Calculated properties

DFT-r2SCAN gives LaRuRhGa2 intermetallic (I-4m2) a resistivity rise at 300 K of 0.35 % per K, a resistivity at 77 K of 10 μΩ cm, a resistivity of 8nm wire along best of three axes at 300 K of 79 μΩ cm, a current weighted mean free path at 300 K of 8.3 nm, a Drude lifetime at 300 K of 15 fs and an electronic thermal conductivity by Wiedemann Franz at 300 K of 14 W/(m K).

DFT-r2SCAN gives FeAl6 intermetallic (Cmcm) a resistivity rise at 300 K of 0.40 % per K, a resistivity at 77 K of 4.5 μΩ cm, a resistivity of 8nm wire along best of three axes at 300 K of 44 μΩ cm, a current weighted mean free path at 300 K of 7.0 nm, a Drude lifetime at 300 K of 11 fs and an electronic thermal conductivity by Wiedemann Franz at 300 K of 18 W/(m K).

DFT-r2SCAN predicts that zirconium ruthenium telluride (Zr6RuTe2) (P-62m) has a resistivity rise at 300 K of 0.35 % per K, a resistivity at 77 K of 12 μΩ cm, a resistivity of 8nm wire along best of three axes at 300 K of 35 μΩ cm, a current weighted mean free path at 300 K of 3.1 nm, a Drude lifetime at 300 K of 6.2 fs and an electronic thermal conductivity by Wiedemann Franz at 300 K of 12 W/(m K).

PBEsol with spin–orbit coupling gives platinum germanide (PtGe2) (Pnnm) a resistivity rise at 300 K of 0.36 % per K, a resistivity at 77 K of 4.8 μΩ cm, a resistivity of 8nm wire along best of three axes at 300 K of 34 μΩ cm, a current weighted mean free path at 300 K of 7.7 nm, a Drude lifetime at 300 K of 11 fs and an electronic thermal conductivity by Wiedemann Franz at 300 K of 26 W/(m K).

PBEsol with spin–orbit coupling gives BaAuGa intermetallic (P213) a resistivity rise at 300 K of 0.34 % per K, a resistivity at 77 K of 18 μΩ cm, a resistivity of 8nm wire along best of three axes at 300 K of 150 μΩ cm, a current weighted mean free path at 300 K of 8.1 nm, a Drude lifetime at 300 K of 21 fs and an electronic thermal conductivity by Wiedemann Franz at 300 K of 8.7 W/(m K).

PBEsol with spin–orbit coupling predicts that yttrium zinc telluride (Y4ZnTe3) (Cmmm) has a resistivity rise at 300 K of 0.35 % per K, a resistivity at 77 K of 8.0 μΩ cm, a resistivity of 8nm wire along best of three axes at 300 K of 57 μΩ cm, a current weighted mean free path at 300 K of 8.7 nm, a Drude lifetime at 300 K of 18 fs and an electronic thermal conductivity by Wiedemann Franz at 300 K of 17 W/(m K).

PBEsol with spin–orbit coupling predicts that SrAu2Al5 intermetallic (Immm) has a resistivity rise at 300 K of 0.37 % per K, a resistivity at 77 K of 2.9 μΩ cm, a resistivity of 8nm wire along best of three axes at 300 K of 31 μΩ cm, a current weighted mean free path at 300 K of 10 nm, a Drude lifetime at 300 K of 12 fs and an electronic thermal conductivity by Wiedemann Franz at 300 K of 38 W/(m K).

PBEsol with spin–orbit coupling gives monoclinic NbTe2 (C2/m) a resistivity rise at 300 K of 0.35 % per K, a resistivity at 77 K of 19 μΩ cm, a resistivity of 8nm wire along best of three axes at 300 K of 70 μΩ cm, a current weighted mean free path at 300 K of 4.6 nm, a Drude lifetime at 300 K of 12 fs and an electronic thermal conductivity by Wiedemann Franz at 300 K of 7.5 W/(m K).

DFT-r2SCAN gives Ni5Ga3 (Cmmm) a resistivity rise at 300 K of 0.37 % per K, a resistivity at 77 K of 2.0 μΩ cm, a resistivity of 8nm wire along best of three axes at 300 K of 27 μΩ cm, a current weighted mean free path at 300 K of 11 nm, a Drude lifetime at 300 K of 21 fs and an electronic thermal conductivity by Wiedemann Franz at 300 K of 53 W/(m K).

PBEsol with spin–orbit coupling predicts that Ta3C2 (R-3m) has a resistivity rise at 300 K of 0.43 % per K, a resistivity at 77 K of 1.7 μΩ cm, a resistivity of 8nm wire along best of three axes at 300 K of 21 μΩ cm, a current weighted mean free path at 300 K of 9.8 nm, a Drude lifetime at 300 K of 14 fs and an electronic thermal conductivity by Wiedemann Franz at 300 K of 52 W/(m K).

DFT-r2SCAN gives Ta4CoP (P4/mcc) a resistivity rise at 300 K of 0.36 % per K, a resistivity at 77 K of 17 μΩ cm, a resistivity of 8nm wire along best of three axes at 300 K of 120 μΩ cm, a current weighted mean free path at 300 K of 3.5 nm, a Drude lifetime at 300 K of 11 fs and an electronic thermal conductivity by Wiedemann Franz at 300 K of 6.8 W/(m K).

DFT-r2SCAN gives scandium molybdenum aluminum carbide (ScMo2AlC2) (P63/mmc) a resistivity rise at 300 K of 0.43 % per K, a resistivity at 77 K of 9.3 μΩ cm, a resistivity of 8nm wire along best of three axes at 300 K of 98 μΩ cm, a current weighted mean free path at 300 K of 2.9 nm, a Drude lifetime at 300 K of 7.8 fs and an electronic thermal conductivity by Wiedemann Franz at 300 K of 8.9 W/(m K).

DFT-r2SCAN predicts that LaRhIn intermetallic (P-62m) has a resistivity rise at 300 K of 0.34 % per K, a resistivity at 77 K of 21 μΩ cm, a resistivity of 8nm wire along best of three axes at 300 K of 78 μΩ cm, a current weighted mean free path at 300 K of 2.2 nm, a Drude lifetime at 300 K of 4.9 fs and an electronic thermal conductivity by Wiedemann Franz at 300 K of 7.7 W/(m K).

DFT-r2SCAN predicts that DyAl intermetallic (Pbcm) has a resistivity rise at 300 K of 0.36 % per K, a resistivity at 77 K of 13 μΩ cm, a resistivity of 8nm wire along best of three axes at 300 K of 60 μΩ cm, a current weighted mean free path at 300 K of 4.4 nm, a Drude lifetime at 300 K of 13 fs and an electronic thermal conductivity by Wiedemann Franz at 300 K of 10 W/(m K).

DFT-r2SCAN predicts that LuNi2B2C (I4/mmm) has a resistivity rise at 300 K of 0.41 % per K, a resistivity at 77 K of 5.3 μΩ cm, a resistivity of 8nm wire along best of three axes at 300 K of 51 μΩ cm, a current weighted mean free path at 300 K of 3.0 nm, a Drude lifetime at 300 K of 5.1 fs and an electronic thermal conductivity by Wiedemann Franz at 300 K of 18 W/(m K).

PBEsol with spin–orbit coupling gives YPt2B2C (I4/mmm) a resistivity rise at 300 K of 0.40 % per K, a resistivity at 77 K of 7.1 μΩ cm, a resistivity of 8nm wire along best of three axes at 300 K of 63 μΩ cm, a current weighted mean free path at 300 K of 3.4 nm, a Drude lifetime at 300 K of 4.5 fs and an electronic thermal conductivity by Wiedemann Franz at 300 K of 15 W/(m K).

PBEsol with spin–orbit coupling predicts that A15 W3Si has a resistivity rise at 300 K of 0.36 % per K, a resistivity at 77 K of 2.4 μΩ cm, a resistivity of 8nm wire along best of three axes at 300 K of 30 μΩ cm, a current weighted mean free path at 300 K of 6.6 nm, a Drude lifetime at 300 K of 9.4 fs and an electronic thermal conductivity by Wiedemann Franz at 300 K of 46 W/(m K).

DFT-r2SCAN gives SrPdSn3 intermetallic (I4mm) a resistivity rise at 300 K of 0.34 % per K, a resistivity at 77 K of 5.0 μΩ cm, a resistivity of 8nm wire along best of three axes at 300 K of 40 μΩ cm, a current weighted mean free path at 300 K of 8.8 nm, a Drude lifetime at 300 K of 9.5 fs and an electronic thermal conductivity by Wiedemann Franz at 300 K of 31 W/(m K).

DFT-r2SCAN gives lithium silver germanide (LiAg2Ge) (Fm-3m) a resistivity rise at 300 K of 0.35 % per K, a resistivity at 77 K of 2.8 μΩ cm, a resistivity of 8nm wire along best of three axes at 300 K of 28 μΩ cm, a current weighted mean free path at 300 K of 9.2 nm, a Drude lifetime at 300 K of 8.1 fs and an electronic thermal conductivity by Wiedemann Franz at 300 K of 55 W/(m K).

DFT-r2SCAN predicts that yttrium cobalt aluminum germanide (Y2CoAl4Ge2) (I4/mmm) has a resistivity rise at 300 K of 0.37 % per K, a resistivity at 77 K of 2.7 μΩ cm, a resistivity of 8nm wire along best of three axes at 300 K of 33 μΩ cm, a current weighted mean free path at 300 K of 15 nm, a Drude lifetime at 300 K of 25 fs and an electronic thermal conductivity by Wiedemann Franz at 300 K of 35 W/(m K).

DFT-r2SCAN predicts that ω-Zr (P6/mmm) has a resistivity rise at 300 K of 0.35 % per K, a resistivity at 77 K of 7.0 μΩ cm, a resistivity of 8nm wire along best of three axes at 300 K of 53 μΩ cm, a current weighted mean free path at 300 K of 3.7 nm, a Drude lifetime at 300 K of 7.5 fs and an electronic thermal conductivity by Wiedemann Franz at 300 K of 18 W/(m K).

DFT-r2SCAN predicts that Mg2Rh4GaSn (P4/mmm) has a resistivity rise at 300 K of 0.37 % per K, a resistivity at 77 K of 0.61 μΩ cm, a resistivity of 8nm wire along best of three axes at 300 K of 32 μΩ cm, a current weighted mean free path at 300 K of 57 nm, a Drude lifetime at 300 K of 57 fs and an electronic thermal conductivity by Wiedemann Franz at 300 K of 180 W/(m K).

DFT-r2SCAN predicts that scandium indium oxide (Sc3InO) (Pm-3m) has a resistivity rise at 300 K of 0.40 % per K, a resistivity at 77 K of 3.2 μΩ cm, a resistivity of 8nm wire along best of three axes at 300 K of 51 μΩ cm, a current weighted mean free path at 300 K of 4.7 nm, a Drude lifetime at 300 K of 12 fs and an electronic thermal conductivity by Wiedemann Franz at 300 K of 22 W/(m K).

DFT-r2SCAN gives La4RuRh2 intermetallic (C2/m) a resistivity rise at 300 K of 0.34 % per K, a resistivity at 77 K of 15 μΩ cm, a resistivity of 8nm wire along best of three axes at 300 K of 66 μΩ cm, a current weighted mean free path at 300 K of 4.5 nm, a Drude lifetime at 300 K of 9.9 fs and an electronic thermal conductivity by Wiedemann Franz at 300 K of 10 W/(m K).